At the WC level, the iron nitride Fe3N8 (R-3m) (all spins aligned parallel) shows a magnetic moment of 0.31 μB/atom.
At the DFT (PBEsol) level, TiAlO3 (Pnma) (+3% uniaxial strain along [010], other dimensions held) shows a magnetic moment of 0.20 μB/atom.
At the DFT (PBEsol) level, intermetallic RuCuAl (Imma) (uniaxially strained by +1% along [001], zero transverse strain) shows a magnetic moment of 0.16 μB/atom.
According to hybrid DFT (HSE06), GdC2 (C2/c) has a magnetic moment of 2.35 μB/atom.
At the DFT (PBEsol) level, intermetallic FeRh3Al2 (P4/mmm) ((001) biaxial strain, ε = -1.6%) shows a magnetic moment of 0.66 μB/atom.
According to DFT (r2SCAN), intermetallic W5Co (Cmmm) (-1.5% uniaxial strain parallel to [100]) has a magnetic moment of 0.36 μB/atom.
According to DFT (r2SCAN), Mn3Au4In (I4/mmm) (remark: not the ground state) has a magnetic moment of 1.60 μB/atom.
At the DFT (r2SCAN) level, intermetallic CoPt5Zn4 (P4/mmm) shows a magnetic moment of 0.25 μB/atom.